Computed values

When the neutral O vacancy (next to 1 Mg and 3 Zn) in ordered Mg0.5Zn0.5O in #156 (relative to the pure elements, supercell of 36 atoms) is calculated with MS2 (remark: doubtful: it includes the strain energy of another functional's geometry), the defect formation enthalpy ΔH_f is 4.37 eV. We ran SevenNet-0 (machine-learned potential) on the (010) InSc2N3 surface in #71 (4.5 Å thick film) and found that its surface energy γ is 0.89 J m-2.